Computed values

Sr2ZrTiO6 in Fm-3m, cubic / HSE06 (remark: doubtful: it includes the strain energy of another functional's geometry) / ΔE_mix vs. Pm-3m SrTiO3 and Pm-3m SrZrO3: 0.098 meV per atom